Computed values

At the r2SCAN level, the Pb_Al defect in Pt3Al in #221 (site fraction 1/8) shows a near-Fermi-level density of states (DOS, window half-width ≈ 0.4 eV) of 0.563 states/eV per atom.
According to HSE06, Ti2AlC in #160 has a near-Fermi-level density of states (DOS, window half-width ≈ 0.4 eV) of 0.276 states/eV per atom.
At the OFR2 level, ikunolite (Bi4S3) in #166 shows a near-Fermi-level density of states (DOS, window half-width ≈ 0.4 eV) of 0.185 states/eV per atom.
At the r2SCAN level, the Li_Pd defect (next to 11 Ag and 1 Pd) in Pd3Ag13 in #38 (site fraction 1/6) shows a near-Fermi-level density of states (DOS, window half-width ≈ 0.4 eV) of 0.256 states/eV per atom.
At the PBEsol level, the Fe_Cu defect in TiNiCuZn in #216 (site fraction 1/8) shows a near-Fermi-level density of states (DOS, window half-width ≈ 0.4 eV) of 0.669 states/eV per atom.
At the TM level, NbMo5Pt2 in #115 shows a near-Fermi-level density of states (DOS, window half-width ≈ 0.4 eV) of 1.062 states/eV per atom.
At the r²SCAN+rVV10 level, Ir4CoAl5 in P4/mmm shows a near-Fermi-level density of states (DOS, window half-width ≈ 0.4 eV) of 0.193 states/eV per atom, a spin polarization around the Fermi energy of 29.23 % and a highest spin moment of any atom of 0.806 μB.
According to r2SCAN, NbPdSi in #62 has a near-Fermi-level density of states (DOS, window half-width ≈ 0.4 eV) of 0.530 states/eV per atom.
According to r2SCAN, the Va_Ge^{0} defect (site 2 of 3) in Ti3Nb3Ge4 in #38 (40-atom supercell) has a near-Fermi-level density of states (DOS, window half-width ≈ 0.4 eV) of 0.493 states/eV per atom.
At the PBEsol level, the Hg_Ga defect (9-fold site) in YPd6Ga4 in #187 (site fraction 1/12) shows a near-Fermi-level density of states (DOS, window half-width ≈ 0.4 eV) of 0.403 states/eV per atom.
At the HSE06 level, Cl substituting for S in Sc4As2SeS in P2/m (1 in 4) shows a near-Fermi-level density of states (DOS, window half-width ≈ 0.4 eV) of 0.346 states/eV per atom.
At the PBEsol level, a neutral Si vacancy in Mo2Si in I4/mcm (24-atom cell) shows a near-Fermi-level density of states (DOS, window half-width ≈ 0.4 eV) of 0.760 states/eV per atom.
According to r2SCAN, the Mn_Ti defect (3-fold site) in Ti8C5 in #166 (site fraction 1/16) has a near-Fermi-level density of states (DOS, window half-width ≈ 0.4 eV) of 0.463 states/eV per atom, a spin polarization around the Fermi energy of 3.87 %, a total magnetization of the cell of 2.299 μB and a highest spin moment of any atom of 3.045 μB.
According to r2SCAN, the S_O defect (next to 2 Ti) in Sr3NbTi2O9 in #164 (site fraction 1/27) has a near-Fermi-level density of states (DOS, window half-width ≈ 0.4 eV) of 0.197 states/eV per atom.
At the WC level, the Mo_Ta defect in ScTaCr4 in #216 (25% Mo-doped) shows a near-Fermi-level density of states (DOS, window half-width ≈ 0.4 eV) of 0.648 states/eV per atom.
According to HSEsol, the Va_Rh^{0} defect (site 2 of 4) in Rh8Pt3 in #12 (33-atom supercell) has a near-Fermi-level density of states (DOS, window half-width ≈ 0.4 eV) of 0.984 states/eV per atom.